At the r2SCAN with semicore states level, an O atom (bonded to 2 Ga and 1 Zn at 1.84 to 1.92 Å) in amorphous InGaZnO$_4$ generated with a cooling rate of 270 K/ps (defect-free, melt-quenched sample 7) (remark: such values missed their lab check; a learned potential made the glass; the sign means little, as η is near 1) shows a ¹⁷O C_Q of 4.45 MHz.

At the HSE06 on r2SCAN geometries level, an O atom (bonded to 1 In, 2 Ga and 1 Zn; 2.99 Å from the defect) at interstitial H (charge -1; as a hydroxyl; nearest metals Zn at 2.3 Å, Zn at 2.5 Å, In at 2.6 Å, In at 2.6 Å and In at 2.9 Å) in a-InGaZnO (In:Ga:Zn = 3:1:2) (remark: such values missed their lab check; a learned potential made the glass; it may ionize in a larger cell; metals trap two of the electrons, and in HSE06 such forms are almost never as stable as charge +1; the sign means little, as η is near 1) shows a ¹⁷O C_Q of -3.70 MHz.

At the LAK on r2SCAN geometries level, an O atom (bonded to 2 Ga and 1 Zn; 3.85 Å from the defect) at interstitial H (charge -1; as H on metal; nearest metals In at 1.9 Å, In at 2.0 Å, Ga at 2.6 Å, Ga at 3.1 Å and In at 3.1 Å) in a-InGaZnO (In:Ga:Zn = 2:2:1) (remark: such values missed their lab check; a learned potential made the glass; usually not the lowest form at this charge) shows a ¹⁷O C_Q of 5.19 MHz.

According to HSE06 on r2SCAN geometries, an O atom (bonded to 1 In and 2 Ga at 1.84 to 2.18 Å) in amorphous In-Ga oxide (In:Ga = 1:1) (defect-free, quenched sample 1) (remark: such values missed their lab check; a learned potential made the glass) has a ¹⁷O C_Q of 5.66 MHz.